First-principles data

the reaction SiClF* → SiF* + Cl* on Si-terminated hexagonal MoSi2(10-11); harmonic transition-state theory on optB88-vdW//rev-vdW-DF2 (remark: the same calculation in rev-vdW-DF2 missed its lab check on barriers; the surface itself rearranges); log10 of the rate constant of the forward reaction in s⁻¹ at 200 °C: 7.4; log10 of the rate constant of the forward reaction in s⁻¹ at 300 °C: 8.3; log10 of the rate constant of the forward reaction in s⁻¹ at 400 °C: 8.9; log10 of the reverse reaction rate per site in s⁻¹ at unit coverages and 300 °C: 6.5